Simulation summary

formula; space group; system; functional; remark; acceptor level (0/−) above Ev [eV]; acceptor level (0/−) below Ec [eV]
monoclinic hafnium oxide; P2_1/c; point defect N_O, Wyckoff 4e, neighbour shell 3 × Hf + 1 × O, d_avg = 2.19 Å; DD-RSH-CAM; this method missed its lab check; 2.96; 3.82